1. Tl2SrMgCl6 (R-3): r2SCAN+rVV10 Vzz at the Mg nucleus 0.077 ×10²¹ V/m², EFG asymmetry parameter η at the Mg site 0.00, magnitude of the Mg quadrupole coupling constant 0.370 MHz, maximum magnesium nuclear quadrupole resonance (NQR) frequency 0.111 MHz, Vzz at the Cl nucleus 4.05 ×10²¹ V/m², EFG asymmetry parameter η at the Cl site 0.12